Calculated properties

a-In–Ga–Zn–O with cation ratio In:Ga:Zn = 1:2:1, In atom (with a share of the trapped electrons; neighbours O at 2.06, 2.07, 2.26 and 2.32 Å; nearest metal In at 2.92 Å; 5.35 Å from the defect) at interstitial H (charge -1; as a hydroxyl; nearest metals In at 2.5 Å, In at 2.6 Å, In at 2.6 Å, Ga at 2.9 Å and In at 3.0 Å) | HSE06 ΔSCF on r2SCAN geometries (remark: not checked against measurements; a learned potential made the glass; it may ionize in a larger cell; metals trap two of the electrons, and in HSE06 such forms are almost never as stable as charge +1; includes a lasting rearrangement of the glass; without the cell's charged background, about 0.2 eV higher per unit of positive charge) | In 3d core-level shift (CLS) from the mean In binding energy in the pristine film -0.29 eV
gas-phase dissociative electron attachment e⁻ + c-C4H8 → C4H7 (SMILES [CH]1CCC1) + H⁻, parent molecule: cyclobutane | PBE0-D3(BJ)//ωB97X-D3(BJ) (remark: not checked against measurements) | thermochemical reaction threshold ΔE(0 K) 3.44 eV
amorphous InGaZnO4 of low density (5.53 g/cm³), O atom (bonded to 1 In and 2 Zn at 1.88 to 2.15 Å), defect-free, quenched sample 2 | LAK on r2SCAN geometries (remark: such values missed their lab check; a learned potential made the glass) | nuclear quadrupole coupling constant C_Q of ¹⁷O 1.60 MHz
MoP in P-6m2, free-standing 0.48 nm thick (0001) film, 3 atomic layers, both faces Mo-terminated, 300 K, current along [1-100] | PBEsol on rescaled r2SCAN geometries (remark: not checked against measurements) | width-normalised Sharvin conductance G$_{Sh}$/W 7.57 G₀/nm | ballistic conductance per unit area 1.24 ×10¹⁵ S/m² | ballistic conductance per unit area relative to bulk 2.00 | σ/σ$_{bulk}$ (same constant τ) 1.59
bare TiN (100) substrate, surface Ti atom (bonded to H and 5 N; 0.1 Å above the adsorbate-free surface's top heavy atom) beside reacted HBr (split into Br (on Ti) and H (on Ti)), coverage 0.86 per nm² | r2SCAN on r2SCAN+rVV10 geometries (remark: other products may be lower) | ground-state q$_{Bader}$(Ti) 1.89 e | Ti Bader charge (core-hole state, incl. hole charge) 1.50 e
interstitial O in non-crystalline Ga-Zn oxide of metal ratio Ga:Zn = 1:5, at a site where it rests at charge 0 as a peroxide ion, with O bonded to Zn at 2.01 Å, Zn at 2.05 Å, Zn at 2.08 Å, and O bonded to Zn at 2.00 Å, Zn at 2.14 Å | HISS (remark: a learned potential made the glass; not checked against measurements, and a related check on crystals missed; a single hole may be bound too weakly; one site in one model; includes a lasting rearrangement of the glass; a lower form of another sort isn't counted) | charge-state transition level (2-/-) under the CBM 2.35 eV | charge-state transition level (2-/-) referenced to the VBM 1.12 eV
aqueous cleavage of the Si-N bond of Si(OSi(OH)3)(OH)2-NHSiH3 (a cluster model of nitride with silica on it) by F⁻, 3 further explicit waters, etchant at 1 mol/L, associative path | PBE0-D3(BJ)/SMD//B3LYP-D4 (remark: this method missed its lab check) | Gibbs free energy of the reactant complex relative to the separated reactants at 25 °C -6.4 kJ/mol | ΔG of TS1 for Si-F bond formation at 25 °C with respect to the separate reactants 31.6 kJ/mol | ΔG for forming the first intermediate, an adduct, from the separate reactants at 25 °C 20.5 kJ/mol | Gibbs free energy change from the isolated reactants to the second transition state (involving 2 H transfers) at 25 °C 49.4 kJ/mol | relative free energy at 25 °C of the adduct formed as the second intermediate, with the sum of the isolated reactants set to zero 25.9 kJ/mol | free energy of the third transition state (Si-N bond breaking) with respect to the isolated reactants at 25 °C 35.0 kJ/mol
diamond-cubic germanium in Fd$\bar{3}$m, cubic, $\mathrm{N_{Ge}}$-$\mathrm{P_{Ge}}$ associate, at the measured lattice, charge 0, atom: P with 3 Ge at 2.36 Å, part of the defect | PBEsol ΔSCF on r2SCAN geometries (remark: such values missed their lab check, which had only other elements; one k-point can split like atoms by about 0.3 eV; less sure, as charge may have moved towards the hole) | P 2p BE shift referenced to the phosphorus-on-germanium defect with charge +1 -1.10 eV
α-cristobalite SiO2(101) with 4.9 single silanols per nm², C atom (in C3H8ClOSi; bonded to 3 H and C) of the adsorbed product of the step O-Si(nPr)Cl2* + H2O → O-Si(nPr)Cl(OH)* + HCl (earlier: Si(nPr)Cl3 binds at O-H and loses Cl as HCl), coverage 0.61 per nm² | r2SCAN on r2SCAN+rVV10 geometries (remark: the product may have lower forms) | ground-state q$_{Bader}$(C) 0.05 e | C Bader charge (core-hole state, incl. hole charge) -1.10 e | number of electrons gained by the adsorbate on core-hole formation from Bader analysis, which overestimates the charge transfer 0.05
InH$_2$⁻ + PH$_3$ channel of dissociative attachment to InH$_2$(PH$_3$) in the gas phase | r2SCAN-D4//ωB97X-D3(BJ) (remark: not checked against measurements) | thermochemical reaction threshold ΔE(0 K) -0.91 eV
a (111) superlattice of perovskite SrTiO3 and CaTiO3, 3 and 1 cation planes in turn, stress-free, space group P1, pseudocubic axes a ≤ b ≤ c | DFT-LDA (remark: not checked against measurements; functionals disagree on how polar it is; its symmetry isn't settled; omits the quantum motion that keeps real SrTiO3 non-polar) | average polar displacement of Ti along a 0.000 angstrom | average polar displacement of Ti along b 0.052 angstrom | mean Ti polar displacement ⟨u$_c$⟩ 0.015 angstrom
aqueous Si-N scission of Si(NH$_2$)$_3$-N(SiH$_3$)$_2$ (SiN cluster model) by 2 HF, 3 further explicit waters, etchant at 1 mol/L, its parts already together, an alternative to the lowest path found, associative path | r2SCAN-D4/SMD//B3LYP-D4 (remark: this method missed its lab check; ωB97M-V's Si-N barriers are far below those from measured etch rates) | Gibbs free energy barrier at 25 °C (largest rise from the reactants or any preceding minimum) 90.5 kJ/mol
gaseous PtO(OH)2⁺, doublet, cation of: dihydroxooxoplatinum | ωB97X-D3(BJ) | shortest centre–ligand Pt–O bond distance 1.694 angstrom | max. central atom-ligand distance d(Pt-O) 1.811 angstrom | θ$_{min}$(O–Pt–O) 119 ° | maximum O–Pt–O valence angle 121 °
a Si dangling bond (backed by three Si) near the interface of SiO2 on Si(001) (model 3), 0.8 Å into the Si from interface 2, total charge +1, reaction: Si-H + H in a bond of the channel → bare Si + H2 | r2SCAN + transition-state theory with a kT/h prefactor (remark: one path at one site in one model; the H2 is bound to the site; the reactants have a lower arrangement; the same calculation in HSE06 missed its lab check) | log10 k$_f$ (k$_f$ in s⁻¹, ZPE-corrected) at 125 °C 3.3 | log10 k$_f$ (k$_f$ in s⁻¹, ZPE-corrected) at 400 °C 7.4
reaction CH$_3$OH* + F* → CH$_3$O* + HF* on the Ir(211) surface | optB88-vdW//rev-vdW-DF2 (remark: the same calculation in rev-vdW-DF2 missed its lab check; the saddle is mainly another motion than the bond's breaking) | activation barrier with respect to the separately adsorbed reactants 0.23 eV
zircon-type hafnium(IV) silicate, $\mathrm{F_{O}}$-$\mathrm{H_{i}}$ associate, charge 0 | r2SCAN meta-GGA (remark: such values missed their lab check; the frozen core may make Si's shifts 10 to 20% too large) | initial-state Si 2p BE shift vs. pristine bulk (one atom, 1.5 Å from defect center) -0.34 eV | initial-state Si 2p BE shift vs. pristine bulk (one atom, 3.4 Å from defect center) 0.03 eV